Simulation summary

We ran LAK on r2SCAN geometries on an In atom (bonded to 6 O; 3.13 Å from the defect) at interstitial H (charge -1; as a hydroxyl; nearest metals In at 2.5 Å, Ga at 2.7 Å, In at 2.8 Å, In at 2.8 Å and Ga at 2.9 Å) in amorphous In-Ga oxide (In:Ga = 2:1) (remark: such values missed their lab check, which had only other elements; a learned potential made the glass; it may ionize in a larger cell; metals trap two of the electrons, and in HSE06 such forms are almost never as stable as charge +1; includes a lasting rearrangement of the glass) and found that its quadrupole coupling constant C_Q of ¹¹⁵In is -170 MHz.